DFT results

Task: estimate the PET-OMat-S (machine-learned potential) result for the (11-20) surface of TaW2N3 in P-6m2 (4.4 Å film).
Answer: surface formation energy 2.06 J/m2

Q: What does DFT (LDA) give for the (11-20) facet of Hf2Zr2C3N in R-3m, #166 (thickness t = 8.2 Å) (remark: doubtful: it includes the strain energy of another functional's geometry)?
A: The surface formation energy is 3.79 J/m2.

Q: What does DFT-PBE give for the (10-10) facet of Co2NiSi6 in P-3m1, #164 (thickness t = 9.9 Å)?
A: The surface formation energy is 1.81 J/m2.

Task: estimate the DFT (r2SCAN) result for the (001) surface of KF in Fm-3m (16.3 Å film) (remark: doubtful: it includes the strain energy of another functional's geometry).
Answer: surface formation energy 0.24 J/m2